transition-state theory on ωB97M-V//r2SCAN+rVV10 gives the etch step (*N)SiF3 + HF(g) + H2O(g) → *NH + H2O(g) + SiF4(g) (HF breaking the last Si-N back bond, with H2O as the proton's relay; once the site has reacted with 2 HF; the site also has a dative bond) on Si3N4(0001) (β phase) covered by NH2 at 6.0 per nm² and NH at 6.0 per nm² (surface unit cell of 1.50 nm²) (remark: r2SCAN+rVV10 missed its lab check on barriers; the reference surface relaxed to a lower form) a log10 of the rate constant of crossing the barrier in s⁻¹ (from the adsorbed state, 25 °C) of -10.2, a log10 of the rate constant of crossing the barrier in s⁻¹ (from the adsorbed state, 250 °C) of -0.3 and a log10 of the rate constant of crossing the barrier in s⁻¹ (from the adsorbed state, 600 °C) of 4.9.